Simulation summary

We ran DFT-HSE06 on N on O's site in amorphous InGaZnO4 (mean over 6 sites with 1 In + 1 Ga + 1 Zn around the replaced O) (remark: a learned potential made the glass; not checked against measurements, and a related check on crystals missed) and found that its energy of reaction of ½N₂ with the oxygen vacancy of charge 0 to give a filled site of charge -1 (Fermi level at the bottom of the conduction band, negative if energetically favourable) is 0.02 eV and its energy of reaction of ½N₂ with the oxygen vacancy of charge +2 to give a filled site of charge -1 (Fermi level at the bottom of the conduction band, negative if energetically favourable) is 0.04 eV. We ran optB88-vdW//rev-vdW-DF2 on the elementary step MoO₂I₂* → MoOI₂* + O* on B-covered Mo(110) with 23.2 preadsorbed B atoms per nm² (supercell area of 1.12 nm²) (remark: the same calculation in rev-vdW-DF2 missed its lab check on clean surfaces' barriers; the path may rise further; only an estimate, as no saddle converged) and found that its activation energy (Ea) relative to the adsorbed reactant state is 0.20 eV and its apparent activation barrier, referenced to the gas-phase reactant is -1.53 eV. We ran transition-state theory on optB88-vdW//r²SCAN+rVV10 on the reaction O-H* + RuCpEt(CO)2 → O-RuEt(CO)2* + CpH (RuCpEt(CO)2 = dicarbonyl(cyclopentadienyl)(ethyl)ruthenium) at a full inhibitor layer of (dimethylamino)trimethylsilane (bound by SiMe3(NMe2) + H* → SiC3H9* + C2H7N; 2.8 per nm²) on amorphous SiO₂ surface with an OH density of 4.1 nm⁻² (1.45 nm² slab cell, gas phase at 10 Pa) (remark: not checked against measurements; one patch of a glass that a learned potential made; the separated products may be too high; the slab has a lower form; with estimated vibrations) and found that its Ea for desorption of the gaseous product (Arrhenius, 250 °C) is 0.58 eV and its log10(k_des/s⁻¹) of the gaseous product at 250 °C is 11.0. We ran RPBE on rescaled rev-vdW-DF2 geometries on Cl/Ru(0001) (1.7 × 10¹⁴ Cl atoms/cm², lowest-energy position) (remark: the same calculation in rev-vdW-DF2 missed its lab check on pure metals) and found that its adsorption energy (Cl taken from gaseous HCl minus ½ H2, negative if exothermic) is -1.15 eV. We ran HSE06 on r²SCAN geometries on an O atom (bonded to 3 In and 1 Ga; 3.00 Å from the defect) at interstitial H (charge -1; as H on metal; nearest metals In at 1.8 Å, In at 2.2 Å, In at 2.5 Å, In at 3.0 Å and In at 3.2 Å) in amorphous ternary oxide containing indium and gallium in a mole ratio of 2 to 1 (remark: such values missed their lab check; a learned potential made the glass; usually not the lowest form at this charge; includes a lasting rearrangement of the glass) and found that its ¹⁷O quadrupolar coupling constant C_Q is 2.41 MHz. We ran DFT-r2SCAN on a copper dopant on a molybdenum site in Mo₂N (space group I4₁/amd) (element-rich limits at μi = μi(pure element) or where a vacancy formation energy reaches zero, other compounds neglected) (remark: not checked against measurements; the host's order may not be its lowest; the perfect host can distort, which makes this less sure; may not be converged with the cell's size) and found that its solution energy of Cu under Mo-rich conditions, relative to bulk Cu is 0.17 eV and its solution energy of Cu under N-rich conditions, relative to bulk Cu is 0.14 eV. When S replacing one Ni atom at a depth of 0.7 Å in Ni-terminated δ-Ni₂Si(100) (indexed with b < a < c, S off-site after relaxation) is calculated with r²SCAN+rVV10 on rescaled rev-vdW-DF2 geometries (remark: the same calculation in rev-vdW-DF2 missed its lab check on pure metals; the clean slab may be magnetic; run without spin, though it may be magnetic; metastable, as the impurity lies lower away from the site), the substitution energy E_sub with μ_S = E(H₂S) − E(H₂) in the gas phase and μ_Ni from FM bulk Ni is -0.09 eV. We ran r²SCAN with semicore states on an O atom (bonded to 2 In and 1 Ga at 1.80 to 2.22 Å) in amorphous ternary oxide containing indium and gallium in a mole ratio of 1 to 1 (quenched structure 4, no defects) (remark: such values missed their lab check; a learned potential made the glass) and found that its ¹⁷O quadrupolar coupling constant C_Q is 4.72 MHz. When a free-standing (111) film of 5 cation layers cut from monoclinic (P21/c) ZrO2 (with 3 NH3 taken up on each face per 49 Å² cell) is calculated with r²SCAN on r²SCAN+rVV10 geometries (remark: not checked against measurements), the surface energy σ (mean of both faces, relative to the crystal and free NH3 at 0 K) is 0.40 J/m^2, the E_rel w.r.t. monoclinic P21/c bulk and NH₃(g) at 0 K is 124.0 meV per cation and the E_ads per NH₃ on the clean slab (negative if exothermic) is -0.965 eV. When the initial uptake of bis(ethylcyclopentadienyl)ruthenium after the inhibitor 3-hexyne (100 Pa; a full layer wherever it stays) on bare Mo(110) versus methylated amorphous SiO2 (a model of SiOCH), with 2.8 Si-CH3 and 1.4 OH per nm² (precursor at 10 Pa) is calculated with transition-state theory on optB88-vdW//r²SCAN+rVV10 (no better than guessing on published processes) (remark: r2SCAN+rVV10 missed its lab check on sticking probabilities; first steps on ideal surfaces, not a film's selectivity; one patch of a glass that a learned potential made; the slab may have a lower form; this approach missed its lab check on selectivity; uptake on Mo(110) is rough; uptake on SiOCH may be too high), the log10 of the ratio of the uptake rate on Mo(110) to that on SiOCH at 250 °C is -0.3 and the log10 of the ratio of the uptake rate on Mo(110) to that on SiOCH at 350 °C is -1.1. When Co migration by the vacancy mechanism in Nb2N (space group P-31m) (on Nb's site, paired with a vacancy of Nb) is calculated with DFT-r2SCAN (remark: this method missed its lab check; a lower path may be missing), the activation energy of diffusion at a fixed vacancy concentration is 2.45 eV. We ran B3LYP-D4/C-PCM with no outer waters on [Fe(C₅H₇O₂)(H₂O)₄]+ in water (octahedral, quintet, ligand bound by 2 carbonyl O; ligand, in any protonation state: acetylacetonate) and found that its shortest bond length from Fe to the ligand's carbonyl O is 2.035 Å, its longest bond length from Fe to the ligand's carbonyl O is 2.040 Å, its length of the shortest Fe–OH₂ bond is 2.182 angstrom and its maximum Fe–O distance to coordinated water is 2.205 angstrom. When gas-phase negative ion formation via e⁻ + LaBr₂ → LaBr + Br⁻ is calculated with CCSD(T)//ωB97X-D3(BJ) (remark: not checked against measurements; a ground state's spin is unsure), the 0 K thermochemical threshold energy is 1.22 eV. We ran transition-state theory with Eckart tunneling on ωB97M-V//ωB97X-D3(BJ) on the gas-phase reaction HF + cyclo[OSiH2OSiH2OSiH2] → HOSiH2OSiH2OSiH2F (second reactant: a molecular model of a siloxane ring of three Si; surface modeled: silica) (remark: not checked against measurements) and found that its log₁₀ reaction probability per collision (100 °C, high-pressure limit) is -12.4, its log₁₀ reaction probability per collision (200 °C, high-pressure limit) is -10.5, its log₁₀ reaction probability per collision (300 °C, high-pressure limit) is -9.2 and its log₁₀ reaction probability per collision (400 °C, high-pressure limit) is -8.3. We ran optB88-vdW//rev-vdW-DF2 on the decomposition of adsorbed Rh(acac)2 to adsorbed Rh(CH₃C(O)CHC(CH₂)O)(acac) and adsorbed atomic hydrogen on Rh(111) (acac: acetylacetonate) (remark: this method puts whole depositions too far uphill) and found that its reaction energy for separately adsorbed reactants and products is -0.36 eV. We ran r²SCAN with HSE06 band edges on the ruthenium interstitial in wurtzite GaN (space group P6₃mc) (remark: a lower state may be missing; less sure for a partly filled d or f shell; a charge may not be stable; the host's gap may be too narrow) and found that its acceptor ionization energy (-/0) is 3.21 eV and its (-/0) level's depth below the conduction band minimum is 0.01 eV.